First-principles data

At the GGA-PBEsol level, the (110) surface of MgLa2Zn (space group P4/mmm) (8.0 Å film) shows a work function of 3.22 eV. At the SOGGA level, a (110)-oriented surface of MnNi₃Ga (space group C2/c) (t_film = 7.8 Å) shows a work function of 4.55 eV. According to r²SCAN, a (110)-oriented surface of Pd₈In (space group I4/mmm) (t_film = 5.9 Å) has a work function of 4.92 eV. At the PBEsol+SOC level, a (100)-oriented surface of SmMnSi (space group P4/nmm) (t_film = 3.9 Å) shows a work function of 2.87 eV. At the HSEsol level, a (001) slab of Hf₂O (approximately 8 Å thick) shows a work function of 3.32 eV. At the HSE12s level, the (11-20) surface of ZrTaCSn (space group P-3m1) (8.2 Å film) shows a work function of 3.75 eV. At the DFT-LDA level, a (001) slab of Pt₂Cu (roughly 11 Å in thickness, outermost Pt sites occupied by Ni) shows a work function of 5.15 eV. At the HSE level, a (112̄0) slab of SrPdSb (thickness t ≈ 9 Å (ordered-cell indices), P substitution at the outermost Sb sites) shows a work function of 3.43 eV. At the r2SCAN+D3(BJ) level, a (112̄0)-oriented surface of Mg₅Zn (space group P6̄m2) (t_film = 9.4 Å) shows a work function of 3.52 eV. According to HSE, a (110)-oriented surface of TiNbPdZn (space group P4mm) (t_film = 5.9 Å) has a work function of 3.96 eV. At the GGA-PBEsol level, a (001) slab of HfZr₂Rh₃ (thickness t ≈ 15 Å (ordered-cell indices), Co substitution at the outermost Rh sites) shows a work function of 3.78 eV. At the r²SCAN level, a (101̄0)-oriented surface of CaY₂Cu₆ (space group P6/mmm) (t_film = 6.3 Å) shows a work function of 3.68 eV. At the r²SCAN level, a free-standing 2D crystal of TaNi₂Te₃ shows a work function of 4.63 eV. At the HSEsol level, a (010)-oriented surface of VNiGe (space group Pnma) (t_film = 7.2 Å) (remark: doubtful) shows a work function of 4.66 eV. According to GGA-PBEsol, a (101̄0)-oriented surface of SrCu₂Sn (space group P6₃/mmc) (t_film = 7.6 Å) has a work function of 3.36 eV. According to GGA-PBEsol, a (112̄0)-oriented surface of TiV₂NiSi₂ (space group R3̄m) (t_film = 3.7 Å) has a work function of 4.99 eV. At the GGA-PBEsol level, a (112̄0)-oriented surface of SrHgPb (space group P6₃mc) (t_film = 10.0 Å) shows a work function of 3.41 eV. At the DFT-LDA level, the (100) surface of ScFeC2 (space group P4/nmm) (9.9 Å film) (remark: doubtful) shows a work function of 4.10 eV. According to r2SCAN+SOC, a (001)-oriented surface of Sc₂As (space group P4/nmm) (t_film = 14.8 Å) has a work function of 2.51 eV. At the GGA-PBEsol level, a (100)-oriented surface of ZrGaSe (space group P4/nmm) (t_film = 5.5 Å) shows a work function of 4.05 eV. According to HSE, the (10-10) surface of Co2Ni2Cu (space group P-3m1) (6.4 Å film) (remark: doubtful) has a work function of 3.93 eV. At the r2SCAN+rVV10 level, the (101) surface of Ru2Co2CuAl5 (space group P4/mmm) (11.6 Å film) shows a work function of 4.02 eV. At the MS1 level, a (101)-oriented surface of RuRh₂Ga₃ (space group P4/mmm) (t_film = 8.5 Å) shows a work function of 4.20 eV. According to GGA-PBEsol, a (100)-oriented surface of MgAl₂GeN₄ (space group I4̄2m) (t_film = 4.5 Å) has a work function of 5.80 eV.